First-principles data

## (101)-oriented alpha-cristobalite SiO2 with 4.9 Q3 Si-OH surface sites per nm², band of the O-H stretch of OH bonded to Si (2 modes per cell) at the reacting site before the step O-H* + HfCp(NMe2)3 → O-Hf(C5H5)(NMe2)2* + HNMe2, 1.6 nm² cell
PBEsol results
remark: not checked against measurements
integrated IR absorption intensity per cell, polarised along the surface normal: 2.6 km/mol

## 2×1-reconstructed (100) face of silicon with each row consisting of identically oriented OH–Si–Si–H dimers, band of the O-H stretch of hydrogen-bonded OH bonded to Si (one mode per cell) at the reacting site after the step O-H* + Hf(NEtMe)4 → O-Hf(NEtMe)3* + HNEtMe, 1.2 nm² cell
PBEsol results
remark: not checked against measurements; the product may have lower forms
integrated IR absorption intensity per cell, polarised along the surface normal: 500 km/mol

## (0001)-oriented β-Si3N4 with 6.0 NH2 and 6.0 NH surface species per nm², band of the rock of CH3 bonded to C (mixed with the rock of CH2 bonded to C and N; the 3rd highest in wavenumber of 3 such; 2 modes per cell) at the reacting site after the step N-H* + Hf(NEtMe)4 → N-Hf(NEtMe)3* + HNEtMe, 1.5 nm² cell
rev-vdW-DF2 results
remark: not checked against measurements; the product may have lower forms
integrated IR absorption intensity per cell, polarised along the surface normal: 12 km/mol